Computed values

MoN in P63/mmc, +2.4% uniaxial strain along [1-100] | PET-OMat-S (machine-learned potential) | E$_{strained}$ − E$_{unstrained}$: 8.096 meV atom⁻¹ | uniaxial stress (+ tensile, − compressive): 10.59 GPa
CrRuIrGa in R3m, -1% uniaxial strain along [1-100] | PBEsol | E$_{strained}$ − E$_{unstrained}$: 1.506 meV atom⁻¹ | uniaxial stress (+ tensile, − compressive): -3.647 GPa